Computed values

crystal	space group	case	method	remark	electron affinity [eV]	experimental value
ordered GeS0.5Se0.5	P2_1/m, no. 11	two-dimensional crystal, 2-layer slab	LDA	-	3.86	-
BeSnP2	I-42d	(110) surface, 3.8 Å film	PBEsol	-	4.48	-
c-sodium thioantimonate	-	(001) facet, thickness t = 17.8 Å	LDA	-	4.34	-
Ge2N2O	Cmc2_1, no. 36	(010) facet, thickness t = 8.8 Å	WC	-	5.03	-
Sr2KAsI2	P-6m2, no. 187	(11-20) facet, thickness t = 9.0 Å	RPBE+D3	-	2.25	-
BiSbSe3	R3m, no. 160	two-dimensional crystal, 2-layer slab	r2SCAN+D3(BJ)	doubtful	4.90	-
ordered Ge0.5Si0.5O2	Cmmm, no. 65	(100) facet, thickness t = 15.3 Å	HSE06@PBE	-	4.97	-
MgSrSe2	P4/mmm, no. 123	(110) facet, thickness t = 8.9 Å	r2SCAN	-	3.18	-
SiO2 (silicon dioxide)	Pna2_1, no. 33	(010) facet, thickness t = 17.8 Å	r2SCAN	-	3.72	SiO2 (amorphous): electron affinity 0.9 eV (300 K, approximate)
Hg2MgTe3	I-4m2, no. 119	(100) facet, thickness t = 4.6 Å	PBEsol	-	3.77	-
α-mercury(II) iodide	-	two-dimensional crystal, 2-layer slab	PBE+D3(BJ)	-	4.50	-
BN (boron nitride)	P-6m2, no. 187	two-dimensional crystal, 2-layer slab	LDA	doubtful	1.83	BN (cubic, F-43m): electron affinity -0.3 eV
6H-CdI2	P-3m1	sheet, 4 layers	vdW-DF	-	4.31	-
antifluorite lithia	-	(110) facet, thickness t = 11.5 Å	PBE+D3(BJ)	-	1.06	-
corundum-type indium sesquioxide	-	(0001) facet, thickness t = 9.7 Å	HSE06@PBE	-	4.91	In2O3 (Ia-3): electron affinity 4.5 eV
zinc-blende GaAs	F-43m	(110) surface, 18.3 Å film	HSE06@PBE	-	4.05	electron affinity 4 eV ((110) face, disordered oxygen-covered surface, in UHV)